DFT results

formula & symmetry & case & theory & remark & highest-frequency Γ mode without LO–TO splitting [cm-1] \\
\hline
hexagonal Na$_2$NbVS$_4$ & P$\bar{6}$m2, No. 187 & - & SevenNet-l3i5 (machine-learned potential) & without LO-TO splitting & 374 \\
monoclinic Ca$_2$CrNbO$_6$ & C2/m, No. 12 & - & MACE-MPA-0+D3(BJ) (machine-learned potential) & without LO-TO splitting & 815 \\
monoclinic C$_4$HClN$_2$S$_2$ & P2$_1$/c, No. 14 & - & HSE06+D3(BJ) & without LO-TO splitting & 3201 \\
tetragonal ReRu$_2$Sb & I4/mmm, No. 139 & - & LDA & without LO-TO splitting & 250 \\
CoFe7 & Fm-3m & - & SevenNet-0 (machine-learned potential) & without LO-TO splitting & 285 \\
cubic TiAu$_3$ & Pm$\bar{3}$m, No. 221 & - & PBEsol & without LO-TO splitting & 165 \\
triclinic C$_{14}$H$_{10}$Cl$_4$FeO$_2$S$_7$ & P$\bar{1}$, No. 2 & - & r2SCAN+D3(BJ) & without LO-TO splitting & 3186 \\
tetragonal NbRu$_4$Al$_3$ & P4/mmm, No. 123 & - & HISS & without LO-TO splitting & 387 \\
rhombohedral CS$_{14}$ & R$\bar{3}$m, No. 166 & at a pressure of 3 GPa & r2SCAN+D3(BJ) & without LO-TO splitting & 1552 \\
orthorhombic TaNbS$_5$ & Immm, No. 71 & - & MACE-MPA-0 (machine-learned potential) & without LO-TO splitting & 413 \\
trigonal TaWCo$_4$ & P$\bar{3}$m1, No. 164 & - & PBEsol & without LO-TO splitting & 402 \\
TaPd2In & P4/mmm & - & PBEsol & without LO-TO splitting & 170 \\